DFT results

## Rh(C2H4)2Cp adsorbed on Rh(211) precovered with 7.9 O per nm², surface cell area 1.78 nm²
RPBE//rev-vdW-DF2 results
remark: the same calculation in rev-vdW-DF2 missed its lab check on clean surfaces
formation energy (against Rh(C2H4)2Cp(g)): 1.84 eV
change in adsorption energy from the clean surface (positive if weaker): 2.10 eV

## CH2OH* on I-precovered Mo(321), 6.3 I nm⁻², surface cell area 1.11 nm²
rev-vdW-DF2 results
remark: this method missed its lab check on clean surfaces
formation energy (against CH4(g), H2O(g) and H2(g)): 1.07 eV
change in adsorption energy from the clean surface (positive if weaker): 0.77 eV

## CH2CHCH adsorbed on the Ir(100) surface
rev-vdW-DF2 results
remark: this method missed its lab check
formation energy (against CH4(g) and H2(g)): 1.51 eV